Computed values

| Crystal | System | Functional | Remark | Result |
|---|---|---|---|---|
| free-standing (110) slab of cubic (Fm-3m) ZrO2 with 8 cation layers | H2O uptake: 3 per 36 Å² per face | LDA on r2SCAN+rVV10 geometries | not checked against measurements; the film left that phase as it relaxed, and what it became depends on the search | excess energy per surface area (mean of both faces, relative to the crystal and free H2O at 0 K) -0.811 J/m²; energy relative to the bulk monoclinic (P21/c) phase and free H2O at 0 K -136.1 meV per cation |
| a free-standing (001) film of 4 cation layers cut from tetragonal (P42/nmc) Hf0.5Zr0.5O2 | indexed on a 3.6 × 3.6 × 5.2 Å cell, Hf and Zr in alternate planes, in-plane lattice relaxed, with areas as cut, bare | PBEsol on r2SCAN+rVV10 geometries | not checked against measurements; the film left that phase as it relaxed, and what it became depends on the search | excess energy per surface area (mean of both faces, relative to the crystal) 0.785 J/m² |
| free-standing wurtzite (P6_3mc) ZnO(0001) slab with 6 cation layers | 2×2 supercell, 4 Cl⁻ adsorbed on the positive surface and as many H⁺ on the negative surface per 36 Å² cell | one-shot HSE06 on r2SCAN+rVV10 orbitals and geometries | not checked against measurements; includes the effect of the field from its faces' net charge | excess energy per surface area (mean of both faces, relative to the crystal and free HCl at 0 K) 0.540 J/m²; energy relative to the bulk wurtzite (P63mc) phase and free HCl at 0 K 101.5 meV per cation |